[hybrid DFT (HSE06)] non-crystalline O-Sr-Ti (20 at.% Sr and 20 at.% Ti, balance O), arsenic incorporated on the titanium site (remark: this method missed its lab check; a learned potential made the glass): σ of the vertical level E − EV over sites, q = 0 → +1 = 0.43 eV, σ of the vertical level E − EV over sites, q = 0 → -1 = 0.18 eV, σ of the vertical level E − EV over sites, q = -1 → 0 = 0.22 eV
[r2SCAN+rVV10] non-crystalline As₀.₄₅S₀.₃₄Se₀.₂₁ (remark: a learned potential made the glass; its conductivities tend to be high): 300 K min. thermal conductivity (Cahill-Pohl) = 0.29 W/m-K, Cahill-Pohl lower limit to the thermal conductivity at high T = 0.29 W/m-K, longitudinal sound velocity vl = 2.36 km/s, transverse speed of sound = 1.25 km/s